First-principles data

tetragonal aluminum niobate [P-4m2]
functional: LDA
calculated smallest direct gap: 2.113 eV

trigonal PbSi$_{3}$C$_{4}$ [P3m1], +1.5% [11-20] uniaxial strain
functional: r2SCAN0
calculated smallest direct gap: 2.752 eV

trigonal Cu$_{2}$InAlO$_{4}$ [P-3m1], lattice parameters set to Cu$_{2}$GaAlO$_{4}$ values
functional: GW (G0W0 from PBE)
calculated smallest direct gap: 2.950 eV

rhombohedral lithium niobate [R3c], -1% [11-20] uniaxial strain
functional: HSE06@PBE
calculated smallest direct gap: 5.467 eV
measured: unstrained LiNbO3 (R3c): smallest direct gap 4.0 eV (single crystal, 298 K, direct transition)

orthorhombic Ga$_{3}$P$_{2}$N [Cmc2$_{1}$], +1.6% [001] uniaxial strain
functional: HSE06@PBE
calculated smallest direct gap: 2.487 eV

monoclinic lithium hafnate [C2/m], under biaxial strain of +2% in the (001) plane
functional: GW (G0W0 from PBEsol)
calculated smallest direct gap: 6.803 eV

rhombohedral CsKPtCl$_{3}$Br$_{3}$ [R3m], lattice parameters set to CsRbPtCl$_{3}$Br$_{3}$ values
functional: HSE06@PBE
calculated smallest direct gap: 2.815 eV

monoclinic ordered GeS$_{0.5}$Te$_{0.5}$ [Cm]
functional: PBE
calculated smallest direct gap: 0.410 eV